amorphous HfO2 with 6.7×10¹⁴ OH/cm², H2O adsorbed on a full inhibitor layer of methanethiol (bound by MeSH + OH* → CH3S* + H2O; 3.3 per nm²), 1.19 nm² cell
functional: ωB97M-V//r²SCAN+rVV10
remark: r2SCAN+rVV10 missed its lab check on layers' densities and losses; one patch of a glass that a learned potential made
adsorption energy for molecular (undissociated) adsorption, negative if favorable: -0.58 eV